DFT results

r2SCAN gives Ra3OsO7 (radium osmium oxide) (space group P4/mbm) a magnetic moment of 0.0 μB per atom.

r2SCAN predicts that the Pa-Sc-Pd compound PaSc3Pd12 (space group P4/mmm) has a magnetic moment of 0.0 μB per atom.